Q: What does r2SCAN give for SrMgPd5P2 (space group P4/mmm, tetragonal)?
A: The a is 4.162 Å and the c-axis length is 8.480 Å.

Q: What does v2-sregTM give for the (100) surface of Pd8SbP2 (space group C2/m) (10.6 Å film)?
A: The workfunction is 4.7 eV.

Q: What does PBEsol give for LaNiSiN (space group P4/nmm)?
A: The lowest zone-center optical phonon frequency (negative if imaginary) is 109.9 cm^-1.

Task: estimate the r2SCAN result for Fe12ZnInGe2 (space group I4/mmm, tetragonal).
Answer: enthalpy of formation 0.0 eV per atom

Q: What does MS1 give for PdGa3 (space group Cmcm, orthorhombic)?
A: The electronic density of states near the Fermi level (within about 0.2 eV) is 0.235 states/eV per atom.

Q: What does SCAN give for S_Se in Hf2Se3 (space group R-3, rhombohedral) (x_S = 16.7%)?
A: The electronic density of states near the Fermi level (within about 0.4 eV) is 0.385 states/eV per atom.

Task: estimate the HSE06 result for Cu_i^0 in InGa6P2As5 (space group Imm2, orthorhombic) (28 atoms per supercell, pure elements as reference) (remark: doubtful: it includes the strain energy of another functional's geometry).
Answer: energy of formation 2.2 eV

Task: estimate the r2SCAN+rVV10 result for the (0001) Co2GaGe2 surface (space group P-3m1, trigonal) (4.7-Å-thick slab).
Answer: electronic density of states near the Fermi level (within about 0.2 eV) 0.679 states/eV per atom

Task: estimate the r2SCAN result for the (100) surface of Ti3MoIr2 (space group Cmmm) (6.5 Å film).
Answer: computed energy gap 0.0 eV

Q: What does r2SCAN give for the (001) barite-type potassium fluoborate surface (10.5-Å-thick slab)?
A: The γ_surf is 0.2 J m⁻².

Q: What does LAK give for Be12Ti (space group C2/m)?
A: The electronic density of states near the Fermi level (within about 0.4 eV) is 0.192 states/eV per atom.

Task: estimate the r2SCAN result for the (11-20) MgHfAs2 surface (space group R-3m, rhombohedral) (11.4-Å-thick slab).
Answer: conduction band minimum below the vacuum level 4.3 eV

Task: estimate the HSE06 result for a neutral B vacancy in MgRh3B (space group Pm-3m) (35-atom cell, from the pure elements) (remark: doubtful: it includes the strain energy of another functional's geometry).
Answer: energy of formation 2.0 eV

Task: estimate the HISS result for the (100) surface of BaMgAu2Zn (space group I-4m2) (8.7 Å film).
Answer: computed energy gap 0.0 eV

Task: estimate the r2SCAN result for Nb_Hf^0 in Hf2NbAl (space group Cmcm, orthorhombic) (32 atoms per supercell, pure elements as reference).
Answer: energy of formation 0.1 eV

Q: What does PBEsol give for ordered ScPt5Sb0.5As0.5 (space group I4/mmm, tetragonal)?
A: The volume per atom is 17 Å³/atom.